- pair of neutral Kr and Xe atoms in vacuum, lowest electronic state found: scalar-relativistic r2SCAN energy gap between the two lowest electronic configurations found at 1.6 Å 0.56 eV
- pair of neutral Ne and Ga atoms in vacuum, lowest electronic state found: scalar-relativistic r2SCAN energy gap between the two lowest electronic configurations found at 2.6 Å 0.41 eV, energy gap between the two lowest electronic configurations found at 2.8 Å 0.27 eV
- an isolated pair of neutral W and Re atoms, lowest electronic state found: scalar-relativistic r2SCAN energy gap between the two lowest electronic configurations found at 1.8 Å 0.91 eV, energy gap between the two lowest electronic configurations found at 2 Å 0.69 eV
- pair of neutral Ti and Se atoms in vacuum, lowest electronic state found: scalar-relativistic r2SCAN energy gap between the two lowest electronic configurations found at 1.5 Å 0.53 eV, energy gap between the two lowest electronic configurations found at 1.6 Å 0.59 eV, energy gap between the two lowest electronic configurations found at 1.8 Å 0.88 eV
- pair of neutral F and Ru atoms in vacuum, lowest electronic state found: scalar-relativistic r2SCAN energy gap between the two lowest electronic configurations found at 1.1 Å 0.01 eV, energy gap between the two lowest electronic configurations found at 1.2 Å 0.44 eV, energy gap between the two lowest electronic configurations found at 1.3 Å 0.61 eV, energy gap between the two lowest electronic configurations found at 1.4 Å 0.30 eV, energy gap between the two lowest electronic configurations found at 1.5 Å 0.05 eV, energy gap between the two lowest electronic configurations found at 1.6 Å 0.15 eV
- pair of neutral Se and Mo atoms in vacuum, lowest electronic state found: scalar-relativistic r2SCAN energy gap between the two lowest electronic configurations found at 1.5 Å 0.32 eV, energy gap between the two lowest electronic configurations found at 1.6 Å 0.17 eV, energy gap between the two lowest electronic configurations found at 1.8 Å 0.32 eV, energy gap between the two lowest electronic configurations found at 2 Å 0.75 eV
- pair of neutral Y and In atoms in vacuum, lowest electronic state found: scalar-relativistic r2SCAN energy gap between the two lowest electronic configurations found at 2.6 Å 0.25 eV
- pair of neutral Sr and In atoms in vacuum, lowest electronic state found: scalar-relativistic r2SCAN energy gap between the two lowest electronic configurations found at 2.4 Å 0.95 eV, energy gap between the two lowest electronic configurations found at 2.6 Å 0.57 eV, energy gap between the two lowest electronic configurations found at 2.8 Å 0.23 eV
- an isolated pair of neutral Ca and Bi atoms, lowest electronic state found: scalar-relativistic r2SCAN energy gap between the two lowest electronic configurations found at 0.35 Å 0.79 eV, energy gap between the two lowest electronic configurations found at 0.4 Å 0.71 eV, energy gap between the two lowest electronic configurations found at 0.45 Å 0.19 eV, energy gap between the two lowest electronic configurations found at 0.5 Å 0.08 eV, energy gap between the two lowest electronic configurations found at 0.6 Å 0.63 eV, energy gap between the two lowest electronic configurations found at 0.7 Å 0.34 eV
- pair of neutral S and Tl atoms in vacuum, lowest electronic state found: scalar-relativistic r2SCAN energy gap between the two lowest electronic configurations found at 2.2 Å 0.62 eV
- pair of neutral Li and Si atoms in vacuum, lowest electronic state found: scalar-relativistic r2SCAN energy gap between the two lowest electronic configurations found at 1.3 Å 0.44 eV, energy gap between the two lowest electronic configurations found at 1.4 Å 0.05 eV, energy gap between the two lowest electronic configurations found at 1.5 Å 0.52 eV, energy gap between the two lowest electronic configurations found at 1.6 Å 0.93 eV
- pair of neutral Kr and I atoms in vacuum, lowest electronic state found: scalar-relativistic r2SCAN energy gap between the two lowest electronic configurations found at 3.5 Å 0.16 eV